Simulation summary

We ran HSE06 hybrid DFT on a complex of a chlorine atom occupying a carbon lattice site and a titanium atom occupying a silicon lattice site in 4H-SiC (P6$_{3}$mc) (4H polytype, charge +2, spin 1/2, on the quasi-cubic site of C and the quasi-cubic site of Si, about Cs symmetry, nucleus: Cl with 3 Si at 2.28 to 2.31 Å and 1 Ti at 2.42 Å, part of the defect, 2.42 Å from the atom with the most spin) (remark: rough, as it's sensitive to the k-mesh; the isotropic part lacks core polarization; in a test radical the isotropic part was over 25% off the all-electron value) and found that its ³⁵Cl isotropic hyperfine coupling constant is -7.40 MHz and its anisotropic HFCC b for ³⁵Cl (A∥ = a$_{iso}$ + 2b) is -0.41 MHz.